DFT results

With r2SCAN, we obtain for KSbSe$_6$Sn$_2$ [P$\bar{3}$1m, No. 162] a density of 4.47 g/cm³, an energy above competing phases of 7 meV/atom and a cohesive energy of 3.09 eV/atom.
Calculations on Cu$_7$O$_8$ [Immm, No. 71] with r2SCAN yield a density of 5.21 g/cm³, an energy above competing phases of 63 meV/atom, a cohesive energy of 3.99 eV/atom and a states at Fermi level of 0.30 per eV per atom.
With r2SCAN, we obtain for CaHgTi2O6 [Pmn21] a density of 6.30 g/cm³, an energy above competing phases of 43 meV/atom and a cohesive energy of 5.66 eV/atom.
Calculations on Al$_4$C$_{11}$Zr$_8$ [R$\bar{3}$m, No. 166] with r2SCAN yield a density of 5.57 g/cm³, an energy above competing phases of 23 meV/atom, a cohesive energy of 7.01 eV/atom and a states at Fermi level of 0.13 per eV per atom.